Relaxed structures from a DFT study of the etch step *TaF3 + *F → TaF4(g) (the Ta is an adatom, and takes F from the terrace) on Ta(110) with 0.8 F per nm² on its terrace

They can include metastable forms and reference structures, such as a clean host or a free molecule. Learned potentials proposed many of the starting structures, and made any amorphous part.

A slab (F4Ta65), relaxed in r2SCAN+rVV10 with the first 32 atoms held:
69
Lattice="11.4097 0 0 -3.8032 10.7572 0 0 0 22.5" pbc="T T F"
Ta 0.951 1.345 6
Ta 3.803 1.345 6
Ta 6.656 1.345 6
Ta 9.508 1.345 6
Ta 0 4.034 6
Ta 2.852 4.034 6
Ta 5.705 4.034 6
Ta 8.557 4.034 6
Ta -0.951 6.723 6
Ta 1.902 6.723 6
Ta 4.754 6.723 6
Ta 7.606 6.723 6
Ta -1.902 9.412 6
Ta 0.951 9.412 6
Ta 3.803 9.412 6
Ta 6.656 9.412 6
Ta 0 0 8.329
Ta 2.852 0 8.329
Ta 5.705 0 8.329
Ta 8.557 0 8.329
Ta -0.951 2.689 8.329
Ta 1.902 2.689 8.329
Ta 4.754 2.689 8.329
Ta 7.606 2.689 8.329
Ta -1.902 5.379 8.329
Ta 0.951 5.379 8.329
Ta 3.803 5.379 8.329
Ta 6.656 5.379 8.329
Ta -2.852 8.068 8.329
Ta 0 8.068 8.329
Ta 2.852 8.068 8.329
Ta 5.705 8.068 8.329
Ta 9.482 1.358 10.641
Ta 2.842 4.019 10.623
Ta 8.546 4.043 10.639
Ta 7.615 6.725 10.641
Ta 4.78 6.756 10.608
Ta -1.898 9.407 10.649
Ta 0.953 9.409 10.633
Ta 3.796 9.418 10.636
Ta 6.662 9.42 10.636
Ta 0.944 1.342 10.671
Ta 3.807 1.349 10.662
Ta 6.643 1.344 10.657
Ta 5.693 4.031 10.673
Ta -0.004 4.053 10.684
Ta -0.953 6.718 10.653
Ta 1.897 6.714 10.664
Ta 3.851 5.448 12.764
Ta -0.882 10.716 12.842
Ta 1.869 2.62 12.933
Ta 7.588 2.7 12.887
Ta 10.31 2.773 12.856
Ta 6.659 5.404 12.888
Ta 9.429 5.411 12.895
Ta -0.003 8.069 12.871
Ta 2.835 8.08 12.878
Ta 5.745 8.102 12.902
Ta 8.536 8.094 12.9
Ta 1.933 10.697 12.888
Ta 4.74 10.752 12.862
Ta 7.58 10.733 12.95
Ta 4.732 2.658 13.152
Ta 0.944 5.408 13.163
F 0.274 1.753 14.23
Ta 3.009 4.227 14.973
F 4.554 2.923 15.215
F 1.203 5.143 15.216
F 3.389 4.8 16.74

A slab (F4Ta65), relaxed in r2SCAN+rVV10 with the first 32 atoms held:
69
Lattice="11.4097 0 0 -3.8032 10.7572 0 0 0 22.5" pbc="T T F"
Ta 0.951 1.345 6
Ta 3.803 1.345 6
Ta 6.656 1.345 6
Ta 9.508 1.345 6
Ta 0 4.034 6
Ta 2.852 4.034 6
Ta 5.705 4.034 6
Ta 8.557 4.034 6
Ta -0.951 6.723 6
Ta 1.902 6.723 6
Ta 4.754 6.723 6
Ta 7.606 6.723 6
Ta -1.902 9.412 6
Ta 0.951 9.412 6
Ta 3.803 9.412 6
Ta 6.656 9.412 6
Ta 0 0 8.329
Ta 2.852 0 8.329
Ta 5.705 0 8.329
Ta 8.557 0 8.329
Ta -0.951 2.689 8.329
Ta 1.902 2.689 8.329
Ta 4.754 2.689 8.329
Ta 7.606 2.689 8.329
Ta -1.902 5.379 8.329
Ta 0.951 5.379 8.329
Ta 3.803 5.379 8.329
Ta 6.656 5.379 8.329
Ta -2.852 8.068 8.329
Ta 0 8.068 8.329
Ta 2.852 8.068 8.329
Ta 5.705 8.068 8.329
Ta 3.826 1.327 10.641
Ta 6.666 1.342 10.639
Ta 0.958 1.355 10.635
Ta 9.505 1.355 10.645
Ta -0.007 4.038 10.647
Ta 2.844 4.014 10.645
Ta -0.949 6.725 10.633
Ta 4.741 6.704 10.618
Ta -1.892 9.409 10.639
Ta 6.674 9.438 10.626
Ta 5.715 4.035 10.688
Ta 8.556 4.039 10.657
Ta 1.904 6.718 10.667
Ta 7.598 6.71 10.667
Ta 0.96 9.402 10.66
Ta 3.8 9.401 10.676
Ta 5.729 8.107 12.752
Ta 5.727 0.005 12.89
Ta 8.58 0.001 12.884
Ta 0.025 0.056 12.896
Ta 4.879 2.581 12.868
Ta 7.662 2.638 12.891
Ta -0.923 2.679 12.904
Ta 1.888 2.665 12.941
Ta 3.758 5.323 12.935
Ta -1.875 5.391 12.877
Ta 0.884 5.429 12.853
Ta -0.056 8.083 12.889
Ta 8.56 8.055 12.87
Ta -0.948 10.743 12.864
Ta 6.691 5.398 13.18
Ta 2.84 8.05 13.169
F 3.44 3.519 14.232
Ta 4.753 6.741 14.989
F 6.44 5.606 15.235
F 3.163 8.002 15.231
F 4.222 5.976 16.636

A slab (F4Ta65), relaxed in r2SCAN+rVV10 with the first 32 atoms held:
69
Lattice="11.4097 0 0 -3.8032 10.7572 0 0 0 22.5" pbc="T T F"
Ta 0.951 1.345 6
Ta 3.803 1.345 6
Ta 6.656 1.345 6
Ta 9.508 1.345 6
Ta 0 4.034 6
Ta 2.852 4.034 6
Ta 5.705 4.034 6
Ta 8.557 4.034 6
Ta -0.951 6.723 6
Ta 1.902 6.723 6
Ta 4.754 6.723 6
Ta 7.606 6.723 6
Ta -1.902 9.412 6
Ta 0.951 9.412 6
Ta 3.803 9.412 6
Ta 6.656 9.412 6
Ta 0 0 8.329
Ta 2.852 0 8.329
Ta 5.705 0 8.329
Ta 8.557 0 8.329
Ta -0.951 2.689 8.329
Ta 1.902 2.689 8.329
Ta 4.754 2.689 8.329
Ta 7.606 2.689 8.329
Ta -1.902 5.379 8.329
Ta 0.951 5.379 8.329
Ta 3.803 5.379 8.329
Ta 6.656 5.379 8.329
Ta -2.852 8.068 8.329
Ta 0 8.068 8.329
Ta 2.852 8.068 8.329
Ta 5.705 8.068 8.329
Ta 0.929 1.329 10.626
Ta 6.645 1.338 10.642
Ta 9.496 1.346 10.635
Ta 2.842 4.034 10.619
Ta -0.956 6.733 10.649
Ta 7.616 6.724 10.645
Ta 4.779 6.75 10.615
Ta -1.893 9.413 10.646
Ta 0.95 9.403 10.633
Ta 6.658 9.416 10.635
Ta 3.803 1.344 10.659
Ta -0.007 4.043 10.719
Ta 5.705 4.026 10.681
Ta 8.561 4.046 10.661
Ta 1.902 6.718 10.657
Ta 3.798 9.42 10.65
Ta 1.855 2.609 12.798
Ta 7.553 2.673 12.811
Ta 3.846 5.435 12.805
Ta 6.677 5.42 12.893
Ta 9.43 5.458 12.931
Ta -0.056 8.102 12.868
Ta 2.826 8.073 12.885
Ta 5.687 8.108 12.901
Ta 8.5 8.103 12.902
Ta -3.791 10.747 12.922
Ta -0.899 10.735 12.878
Ta 1.93 10.696 12.873
Ta 4.816 10.753 12.886
Ta 10.421 2.63 12.973
Ta 1.026 5.446 13.126
Ta 4.745 2.646 13.157
F -1.246 4.133 14.412
Ta 2.905 4.088 14.957
F 4.489 2.828 15.206
F 1.181 5.157 15.173
F 3.171 4.492 16.792

A slab (F4Ta65), relaxed in r2SCAN+rVV10 with the first 32 atoms held:
69
Lattice="11.4097 0 0 -3.8032 10.7572 0 0 0 22.5" pbc="T T F"
Ta 0.951 1.345 6
Ta 3.803 1.345 6
Ta 6.656 1.345 6
Ta 9.508 1.345 6
Ta 0 4.034 6
Ta 2.852 4.034 6
Ta 5.705 4.034 6
Ta 8.557 4.034 6
Ta -0.951 6.723 6
Ta 1.902 6.723 6
Ta 4.754 6.723 6
Ta 7.606 6.723 6
Ta -1.902 9.412 6
Ta 0.951 9.412 6
Ta 3.803 9.412 6
Ta 6.656 9.412 6
Ta 0 0 8.329
Ta 2.852 0 8.329
Ta 5.705 0 8.329
Ta 8.557 0 8.329
Ta -0.951 2.689 8.329
Ta 1.902 2.689 8.329
Ta 4.754 2.689 8.329
Ta 7.606 2.689 8.329
Ta -1.902 5.379 8.329
Ta 0.951 5.379 8.329
Ta 3.803 5.379 8.329
Ta 6.656 5.379 8.329
Ta -2.852 8.068 8.329
Ta 0 8.068 8.329
Ta 2.852 8.068 8.329
Ta 5.705 8.068 8.329
Ta 0.928 1.328 10.628
Ta 6.646 1.338 10.642
Ta 9.496 1.347 10.635
Ta 2.843 4.033 10.619
Ta -0.957 6.733 10.649
Ta 7.615 6.725 10.645
Ta 4.779 6.751 10.614
Ta -1.894 9.413 10.646
Ta 0.95 9.403 10.632
Ta 6.657 9.417 10.636
Ta 3.803 1.344 10.66
Ta -0.007 4.044 10.719
Ta 5.706 4.026 10.68
Ta 8.56 4.046 10.658
Ta 1.901 6.717 10.657
Ta 3.798 9.421 10.651
Ta 1.855 2.611 12.798
Ta 7.556 2.672 12.811
Ta 3.847 5.435 12.803
Ta 6.676 5.421 12.894
Ta 9.426 5.458 12.928
Ta -0.056 8.103 12.867
Ta 2.824 8.07 12.884
Ta 5.688 8.109 12.903
Ta 8.499 8.103 12.901
Ta -3.794 10.747 12.925
Ta -0.901 10.736 12.878
Ta 1.931 10.695 12.873
Ta 4.815 10.756 12.884
Ta 10.419 2.635 12.973
Ta 1.024 5.445 13.13
Ta 4.744 2.646 13.156
F -1.22 4.147 14.409
Ta 2.912 4.095 14.958
F 4.49 2.829 15.205
F 1.189 5.161 15.178
F 3.213 4.54 16.777

A slab (F4Ta65), relaxed in r2SCAN+rVV10 with the first 32 atoms held:
69
Lattice="11.4097 0 0 -3.8032 10.7572 0 0 0 22.5" pbc="T T F"
Ta 0.951 1.345 6
Ta 3.803 1.345 6
Ta 6.656 1.345 6
Ta 9.508 1.345 6
Ta 0 4.034 6
Ta 2.852 4.034 6
Ta 5.705 4.034 6
Ta 8.557 4.034 6
Ta -0.951 6.723 6
Ta 1.902 6.723 6
Ta 4.754 6.723 6
Ta 7.606 6.723 6
Ta -1.902 9.412 6
Ta 0.951 9.412 6
Ta 3.803 9.412 6
Ta 6.656 9.412 6
Ta 0 0 8.329
Ta 2.852 0 8.329
Ta 5.705 0 8.329
Ta 8.557 0 8.329
Ta -0.951 2.689 8.329
Ta 1.902 2.689 8.329
Ta 4.754 2.689 8.329
Ta 7.606 2.689 8.329
Ta -1.902 5.379 8.329
Ta 0.951 5.379 8.329
Ta 3.803 5.379 8.329
Ta 6.656 5.379 8.329
Ta -2.852 8.068 8.329
Ta 0 8.068 8.329
Ta 2.852 8.068 8.329
Ta 5.705 8.068 8.329
Ta 0.944 1.336 10.636
Ta 9.498 1.342 10.641
Ta 2.84 4.017 10.627
Ta 8.567 4.033 10.647
Ta 7.618 6.713 10.645
Ta 4.777 6.756 10.585
Ta -1.901 9.402 10.641
Ta 0.946 9.421 10.647
Ta 3.79 9.42 10.645
Ta 6.651 9.406 10.641
Ta 6.65 1.35 10.66
Ta 3.803 1.363 10.679
Ta 0.017 4.039 10.679
Ta 5.705 4.037 10.659
Ta -0.944 6.719 10.66
Ta 1.905 6.725 10.66
Ta 2.85 0.001 12.828
Ta -0.949 2.687 12.828
Ta 3.839 5.43 12.784
Ta 7.636 2.671 12.887
Ta 6.685 5.359 12.895
Ta 9.481 5.4 12.884
Ta -0.028 8.089 12.887
Ta 2.826 8.09 12.895
Ta 5.695 8.054 12.89
Ta 8.516 8.072 12.889
Ta 1.93 10.738 12.883
Ta 4.772 10.719 12.89
Ta 7.604 10.754 12.874
Ta 1.876 2.654 13.012
Ta 4.814 2.744 13.156
Ta 0.982 5.454 13.156
F 2.002 2.832 15.091
Ta 3.176 4.492 15.175
F 4.505 2.975 15.266
F 1.303 5.24 15.265
F 3.991 5.644 16.394

A slab (F4Ta65), relaxed in r2SCAN+rVV10 with the first 32 atoms held:
69
Lattice="11.4097 0 0 -3.8032 10.7572 0 0 0 22.5" pbc="T T F"
Ta 0.951 1.345 6
Ta 3.803 1.345 6
Ta 6.656 1.345 6
Ta 9.508 1.345 6
Ta 0 4.034 6
Ta 2.852 4.034 6
Ta 5.705 4.034 6
Ta 8.557 4.034 6
Ta -0.951 6.723 6
Ta 1.902 6.723 6
Ta 4.754 6.723 6
Ta 7.606 6.723 6
Ta -1.902 9.412 6
Ta 0.951 9.412 6
Ta 3.803 9.412 6
Ta 6.656 9.412 6
Ta 0 0 8.329
Ta 2.852 0 8.329
Ta 5.705 0 8.329
Ta 8.557 0 8.329
Ta -0.951 2.689 8.329
Ta 1.902 2.689 8.329
Ta 4.754 2.689 8.329
Ta 7.606 2.689 8.329
Ta -1.902 5.379 8.329
Ta 0.951 5.379 8.329
Ta 3.803 5.379 8.329
Ta 6.656 5.379 8.329
Ta -2.852 8.068 8.329
Ta 0 8.068 8.329
Ta 2.852 8.068 8.329
Ta 5.705 8.068 8.329
Ta 5.633 3.932 10.532
Ta 7.678 6.824 10.532
Ta 3.791 1.327 10.639
Ta -1.889 9.431 10.639
Ta 6.668 1.325 10.677
Ta 9.494 1.346 10.666
Ta 0.928 1.361 10.667
Ta -0.006 4.047 10.666
Ta 2.83 4.039 10.678
Ta 8.567 4.026 10.664
Ta -0.928 6.718 10.677
Ta 1.908 6.711 10.666
Ta 4.744 6.73 10.663
Ta 0.974 9.396 10.668
Ta 3.817 9.411 10.666
Ta 6.643 9.432 10.678
Ta 6.656 5.378 12.465
Ta 4.734 2.66 12.844
Ta -2.832 8.096 12.843
Ta 2.853 0 12.921
Ta 5.71 0.02 12.894
Ta 8.558 -0.001 12.915
Ta 1.919 2.698 12.894
Ta 10.42 2.716 12.882
Ta 0.952 5.379 12.915
Ta 2.89 8.041 12.883
Ta -0.017 8.057 12.894
Ta 7.604 10.738 12.894
Ta 7.57 2.728 13.13
Ta 3.854 5.359 13.129
Ta 9.458 5.4 13.13
Ta 5.74 8.027 13.128
Ta 6.656 5.378 14.943
F 7.062 3.418 15.201
F 4.674 5.107 15.202
F 8.64 5.648 15.201
F 6.252 7.338 15.201

A slab (F4Ta65), relaxed in r2SCAN+rVV10 with the first 32 atoms held:
69
Lattice="11.4097 0 0 -3.8032 10.7572 0 0 0 22.5" pbc="T T F"
Ta 0.951 1.345 6
Ta 3.803 1.345 6
Ta 6.656 1.345 6
Ta 9.508 1.345 6
Ta 0 4.034 6
Ta 2.852 4.034 6
Ta 5.705 4.034 6
Ta 8.557 4.034 6
Ta -0.951 6.723 6
Ta 1.902 6.723 6
Ta 4.754 6.723 6
Ta 7.606 6.723 6
Ta -1.902 9.412 6
Ta 0.951 9.412 6
Ta 3.803 9.412 6
Ta 6.656 9.412 6
Ta 0 0 8.329
Ta 2.852 0 8.329
Ta 5.705 0 8.329
Ta 8.557 0 8.329
Ta -0.951 2.689 8.329
Ta 1.902 2.689 8.329
Ta 4.754 2.689 8.329
Ta 7.606 2.689 8.329
Ta -1.902 5.379 8.329
Ta 0.951 5.379 8.329
Ta 3.803 5.379 8.329
Ta 6.656 5.379 8.329
Ta -2.852 8.068 8.329
Ta 0 8.068 8.329
Ta 2.852 8.068 8.329
Ta 5.705 8.068 8.329
Ta 9.492 1.348 10.638
Ta 8.558 4.034 10.638
Ta 7.623 6.719 10.638
Ta -1.892 9.399 10.638
Ta 0.951 9.412 10.638
Ta 3.794 9.427 10.638
Ta 6.656 9.412 10.617
Ta 0.953 1.347 10.653
Ta 3.798 1.354 10.671
Ta 6.639 1.356 10.661
Ta 0.01 4.032 10.673
Ta 2.853 4.034 10.662
Ta 5.694 4.035 10.672
Ta -0.934 6.712 10.661
Ta 1.907 6.714 10.672
Ta 4.752 6.72 10.652
Ta 10.4 2.703 12.839
Ta 6.714 5.363 12.839
Ta 2.819 8.119 12.84
Ta -0.918 10.71 12.838
Ta 8.556 0 12.891
Ta 1.859 2.628 12.94
Ta 7.636 2.679 12.898
Ta 3.846 5.44 12.937
Ta 9.479 5.39 12.898
Ta -2.851 8.067 12.889
Ta -0.019 8.093 12.898
Ta 5.741 8.119 12.859
Ta 1.92 10.732 12.897
Ta 7.572 10.705 12.86
Ta 4.764 2.682 13.149
Ta 0.94 5.388 13.149
Ta 2.854 4.036 15.015
F 1.704 2.418 15.182
F 3.998 5.657 15.182
F 4.491 2.874 15.269
F 1.211 5.192 15.268
